Na3TbCl6 [R-3] | r2SCAN meta-GGA | volume 27 Å³ per atom
Cs1 In1 O6 Zr2 [#162] | r2SCAN+rVV10 | formation energy -2.9 eV per atom
Heusler Rh2ZrSn [Fm-3m], (331) surface | r2SCAN meta-GGA | work function 3.6 eV
Al1 F7 Ga1 Na1 [#74] | r2SCAN meta-GGA | density 3.34 g/cm³ | energy above competing phases 17 meV/atom | cohesive energy 4.68 eV/atom
B3 V2 [#63] | r2SCAN meta-GGA | density 5.42 g/cm³ | energy above competing phases -3 meV/atom | cohesive energy 6.43 eV/atom | states at Fermi level 0.39 per eV per atom
AcPt [Cmcm] | DFT (PBE) | net magnetic moment 0.0 μB per atom
Li2La3Rh7 [R-3m] | r2SCAN meta-GGA | net magnetic moment 0.0 μB per atom
geikielite (magnesium titanium trioxide) | r2SCAN+rVV10 | hole mass in the heaviest direction 4.84 mₑ | holes' distance to the next band at their edge 0.28 eV | electrons' least distance to the next band, among the states near their edge 0.02 eV | holes' least distance to the next band, among the states near their edge 0.00 eV
RbYCu2Sb2 [P-3m1] | r2SCAN meta-GGA | formation energy -0.7 eV per atom
zinc(II) chloride (ZnCl₂) [#164] | HSE06 hybrid DFT | computed least direct gap 5.98 eV
Ti2Ge3Se [Cmcm], (010) surface | r2SCAN meta-GGA | work function 5.1 eV
Cs1 O2 Sb1 [#15] | r2SCAN+rVV10 | volume 23 Å³ per atom